DFT results

Ru [P6_3/mmc, No. 194], randomly placed Nb atoms on Ru sites, defect-to-lattice-site ratio 12.0:100
functional: GGA-PBEsol
typical Nb–Nb NN distance: 2.81 angstrom
typical nearest-neighbor distance from Nb to Ru: 2.62 angstrom
typical Ru–Ru NN distance: 2.61 angstrom

Al3Sc [Pm-3m, No. 221], randomly placed Nb atoms on Sc sites, 12.0 defects per 100 lattice sites, i.e. 48% of the Sc sublattice
functional: GGA-PBEsol
typical Nb–Nb NN distance: 4.00 angstrom
typical nearest-neighbor distance from Nb to Sc: 4.01 angstrom
typical nearest-neighbor distance from Nb to Al: 2.81 angstrom
typical Sc–Sc NN distance: 4.01 angstrom
typical nearest-neighbor distance from Sc to Al: 2.84 angstrom
typical Al–Al NN distance: 2.82 angstrom